CuRh5 in P4/mmm, (110) surface, film 7.6 angstroms in thickness | r²SCAN | density of states within about 0.2 eV of the Fermi level 1.722 states/eV per atom
N4TiVZr2 in R3m, (11-20) surface, film 4.6 angstroms in thickness | HSE06 | work function 2.87 eV